compound	space group	case	theory	result
trigonal SnB₂O₃F₂	P31m, no. 157	-	r²SCAN+rVV10	shear modulus G 58 GPa; E 139 GPa
Bi4As2Se3	P-3m1	-	HSE06+D3	computed bandgap 0.00 eV
tetragonal CdP₂	-	-	the study of doping limits (r²SCAN, against HSE06's band edges)	n-type doping limit below the CBM -0.019 eV; p-type pinning energy relative to the VBM -0.33 eV
Ga4GeSb2Se	I-42m	interstitial Ni	the study of a defect (r²SCAN, against HSE06's band edges)	energy of formation of the defect with the Fermi energy at the gap centre, in the growth limit that favours it 2.35 eV; formation energy of the interstitial with the Fermi level at midgap, referenced to the pure element 1.28 eV